oxygen vacancy with 2 incorporated fluorine atoms near the interface of amorphous SiO2 on amorphous InGaZnO4 (a-InGaZnO4 side of interface 1, d = 3.3 Å) was studied in HSE06 (remark: one site in one model; includes a wider rearrangement of the stack; a lower structure may be missing; not checked against measurements), where its F binding energy, positive when bound, referenced to 2 separate F_i 5.1 Å into a-InGaZnO4, EF at the VBM of a-InGaZnO4 equals 1.94 eV and its binding energy relative to 2 separated F interstitials 5.1 Å deep in amorphous InGaZnO4 (positive for binding), with the Fermi level at the a-InGaZnO4 midgap equals 1.94 eV.